{"formula": "a-InGaZnO₄", "case": "O atom (bonded to 2 In, 1 Ga and 1 Zn; 3.14 Å from the defect) at an O vacancy holding two H (charge +2; as one H on metal and a hydroxyl; the missing O was bonded to 2 In and 1 Zn; nearest metals In at 2.0 Å, In at 2.3 Å, Zn at 2.7 Å, Ga at 3.4 Å and Ga at 3.6 Å)", "xc": "r2SCAN", "remark": "such values missed their lab check; a learned potential made the glass; the structure isn't a minimum in HSE06", "¹⁷O quadrupolar coupling constant C_Q [MHz]": -2.57, "electric field gradient asymmetry parameter": 0.74}